Computed values

r2SCAN run on Ba2ZnGe2O7 (No. 113) finished: largest longitudinal e = 0.10 C/m², largest longitudinal d = 1.4 pC/N, largest shear d = 4.0 pC/N, size of hydrostatic d = 0.0 pC/N, largest longitudinal g = 17.4 mV m/N, largest thickness coupling k2 = 0.1 %
r2SCAN+U and HSE06 run on CrTiO3 (No. 1) finished: largest longitudinal e = 0.90 C/m², largest longitudinal d = 3.9 pC/N, largest shear d = 6.8 pC/N, size of hydrostatic d = 1.9 pC/N, largest longitudinal g = 29.3 mV m/N, largest thickness coupling k2 = 2.0 %
r2SCAN and PBEsol+U run on Zn2MnSe3 (No. 9) finished: largest longitudinal e = 0.04 C/m², largest longitudinal d = 0.7 pC/N, largest shear d = 1.3 pC/N, size of hydrostatic d = 0.0 pC/N, largest longitudinal g = 8.0 mV m/N, largest thickness coupling k2 = 0.0 %
r2SCAN run on BiTa3(PO4)6 (No. 146) finished: largest longitudinal e = 0.19 C/m², largest longitudinal d = 1.8 pC/N, largest shear d = 3.7 pC/N, size of hydrostatic d = 2.3 pC/N, largest longitudinal g = 19.5 mV m/N, largest thickness coupling k2 = 0.3 %
r2SCAN run on lithium niobate-type ZnGeO3 finished: largest longitudinal e = 1.99 C/m², largest longitudinal d = 6.4 pC/N, largest shear d = 5.6 pC/N, size of hydrostatic d = 5.0 pC/N, largest longitudinal g = 26.1 mV m/N, largest thickness coupling k2 = 4.8 %
r2SCAN and HSE06 run on Gd3Y13O24 (No. 1) finished: largest longitudinal e = 0.04 C/m², largest longitudinal d = 0.2 pC/N, largest shear d = 0.2 pC/N, size of hydrostatic d = 0.2 pC/N, largest longitudinal g = 1.3 mV m/N, largest thickness coupling k2 = 0.0 %
r2SCAN and HSE06 run on RuSbO4 (No. 109) finished: largest longitudinal e = 0.11 C/m², largest longitudinal d = 0.5 pC/N, largest shear d = 1.2 pC/N, size of hydrostatic d = 0.2 pC/N, largest longitudinal g = 5.1 mV m/N, largest thickness coupling k2 = 0.0 %
r2SCAN run on Ga(IO3)3 (No. 173) finished: largest longitudinal e = 1.39 C/m², largest longitudinal d = 38.0 pC/N, largest shear d = 39.6 pC/N, size of hydrostatic d = 32.4 pC/N, largest longitudinal g = 377 mV m/N, largest thickness coupling k2 = 40.6 %
r2SCAN and HSE06 run on La2MnO2Se2 (No. 36) finished: largest longitudinal e = 0.61 C/m², largest longitudinal d = 8.6 pC/N, largest shear d = 10.7 pC/N, size of hydrostatic d = 4.6 pC/N, largest longitudinal g = 55.7 mV m/N, largest thickness coupling k2 = 2.5 %
r2SCAN+rVV10 and r2SCAN run on BiAsN (No. 8) finished: largest longitudinal e = 0.10 C/m², size of hydrostatic d = 5.5 pC/N, largest thickness coupling k2 = 1.3 %, largest clamped film e31f = 0.13 C/m², largest harvesting figure = 0.41 GPa
r2SCAN run on ordered Mg0.5Cd0.5S (No. 122) finished: largest longitudinal e = 0.35 C/m², largest longitudinal d = 6.1 pC/N, largest shear d = 10.7 pC/N, size of hydrostatic d = 0.0 pC/N, largest longitudinal g = 87.7 mV m/N, largest thickness coupling k2 = 1.8 %
r2SCAN run on high-temperature BaSiO3 finished: largest longitudinal e = 0.14 C/m², largest longitudinal d = 1.7 pC/N, largest shear d = 7.4 pC/N, size of hydrostatic d = 0.0 pC/N, largest longitudinal g = 15.4 mV m/N, largest thickness coupling k2 = 0.2 %